With r²SCAN+rVV10, we obtain for Y2MoO5(O2) in P21 an average volume per atom of 13 Å^3/atom.
Calculations on the indium carbide In3C2 in P4/mmm with r²SCAN yield a ΔHf of 0.8 eV per atom.
Calculations on BaInAlSi in Amm2 with r²SCAN yield an average volume per atom of 27 Å^3/atom.
Calculations on Sc2TiSnO6 in R-3 with r²SCAN+rVV10 yield an average volume per atom of 14 Å^3/atom.
Calculations on NiTiB6N6F6 in P312 with r²SCAN yield a calculated minimum vertical gap between the valence and conduction bands of 0.27 eV.
Calculations on the thallium lead bismuth selenide TlPb2BiSe4 in P4/mmm with r²SCAN+rVV10 yield an average volume per atom of 28 Å^3/atom.
With r²SCAN+rVV10, we obtain for Cr2RuSb6 in Pbca an average volume per atom of 23 Å^3/atom.
Calculations on MoCrRh6 in P-6m2 with r²SCAN+rVV10 yield a ΔHf of -0.2 eV per atom.